Computed values

At the r2SCAN level, Ni₂PtI₉ (P3, no. 143) (remark: doubtful: it includes the strain energy of another functional's geometry) shows a ΔEf of -0.2 eV per atom. At the LDA+SOC level, Ra₂Sn (Fm-3m, no. 225) (remark: doubtful: it includes the strain energy of another functional's geometry) shows a ΔEf of -0.4 eV per atom. At the HSE06 level, CaMgGe (P4/nmm) shows a ΔEf of -0.6 eV per atom. According to PBEsol, W₄Cr₉ (R-3m, no. 166) has a ΔEf of 0.1 eV per atom. At the PET-OMat-S (machine-learned potential) level, ordered Hf₀.₂₅Zr₁.₇₅S (Cm, no. 8) shows a ΔEf of -1.1 eV per atom. Experiment gives Ag3Sb (phase not stated) a formation enthalpy of -23 kJ/mol (298 K). At the PBEsol+D3 level, Ag₃Sb (P6₃/mmc, no. 194) (remark: doubtful: it includes the strain energy of another functional's geometry) shows a ΔEf of 0.1 eV per atom. According to PET-MAD-S 1.6 (machine-learned potential), Li₂PbF₆ (P-31m, no. 162) has a ΔEf of -2.7 eV per atom. At the SevenNet-0 (machine-learned potential) level, Ni₃GeSi₂ (P2₁/m, no. 11) shows a ΔEf of -0.4 eV per atom. At the r2SCAN level, Rh₅Ge₃ (Pbam, no. 55) shows a ΔEf of -0.5 eV per atom. At the r2SCAN level, Sr₃STeSe (P2/m, no. 10) shows a ΔEf of -2.3 eV per atom. At the SevenNet-l3i5 (machine-learned potential) level, Ca3MgO8 (R-3) shows a ΔEf of -1.9 eV per atom. According to PBEsol, half-Heusler ZrRuSb has a ΔEf of -0.6 eV per atom. According to r2SCAN+SOC, Ta₂BP (P6₃/mmc, no. 194) (remark: doubtful: it includes the strain energy of another functional's geometry) has a ΔEf of -0.9 eV per atom. According to HSE06, LaPdP (P6₃/mmc, no. 194) (remark: doubtful: it includes the strain energy of another functional's geometry) has a ΔEf of -1.5 eV per atom. At the HSE06 level, Ra₂PbTeO₆ (Fm-3m, no. 225) shows a ΔEf of -1.8 eV per atom. At the HSE06+D3(BJ) level, NbW₂Mo₂S₁₀ (Cm, no. 8) (remark: doubtful: it includes the strain energy of another functional's geometry) shows a ΔEf of -1.1 eV per atom.